{"formula": "isolated Ti adatom on a 1T-ZrS2 monolayer", "xc": "r2SCAN+rVV10", "remark": "may depend on the cell and k-mesh", "distance to the closest S atom at the energetically most favorable site [angstrom]": 2.33, "vertical distance above the outermost atom of the clean surface, at the minimum-energy site [angstrom]": 0.90, "Bader charge q in the most favorable site [e]": 1.36, "unsigned Hirshfeld spin moment of the adatom in its ground-state adsorption site [μ_B]": 1.45}